Simulation summary

OFR2 run on DyNi₂P₂ (space group No. 139) finished: total magnetic moment per atom = 0.91 Bohr magnetons per atom
TASK run on ordered In₀.₄Al₀.₆P₀.₄As₀.₆ (space group No. 44) finished: hole conductivity effective mass (directional harmonic mean) = 0.317 m₀
hybrid DFT (HSE06) run on TiTa₃Mo₄ (space group No. 123), Nb_{Ta} center (site 2 of 3), 1-in-12 replacement finished: energy of substitution = 0.11 eV
hybrid DFT (HSE06) run on Rb₅AuO₂Po (space group No. 123), neutral V_{O} center, supercell of 36 atoms finished: largest displacement of a host atom = 0.143 Å
rMS-RPBEl run on HfZr₁₂Al₃ (space group No. 123), neutral V_{Zr} center (site 1 of 5), supercell of 32 atoms finished: D(E) averaged from about 0.4 eV below to about 0.4 eV above E_F = 1.057 states/eV per atom
DFT (r2SCAN) run on W₂N (ditungsten nitride) (space group No. 194), C_{N} center, 1-in-8 replacement finished: D(E) averaged from about 0.4 eV below to about 0.4 eV above E_F = 0.489 states/eV per atom
hybrid DFT (HSE06) run on CoNi₂Sn₄ (110) surface (space group No. 12), slab thickness = 3.8 Å finished: calculated bandgap = 0.00 eV
DFT (r2SCAN) run on SnPb5SeTe2S3 (space group Pm) finished: enthalpy of formation = -0.53 eV/atom
DFT (PBEsol) run on RuNi₄Ga₅ (110) surface (space group No. 123), slab thickness = 4.2 Å finished: γ_surf = 1.50 J/m2
DFT (r2SCAN) run on BaInAs (space group No. 62) finished: lattice parameter a = 7.944 Å, b = 5.066 Å, lattice parameter c = 9.619 Å, ρ_calc = 5.612 g/cm^3, ⟨d_NN⟩ = 2.896 Å, shortest interatomic distance d_min = 2.707 Å
hybrid DFT (HSE06) run on YScPd2 (space group Fm-3m), (110) surface, 9.5 Å film finished: calculated bandgap = 0.00 eV
DFT (PBEsol) run on PdPtNiTe₆ (space group No. 149) finished: mean atomic volume = 23.5 Å³ per atom